Crystal	Symmetry	Theory	Result
BaYPd2P2	P-3m1, no. 164	DFT-PBEsol	bulk modulus 97 GPa
LaAlSe2	P21/m	DFT-PBEsol	lowest optical phonon at the zone centre (negative if imaginary) 69.84 cm⁻¹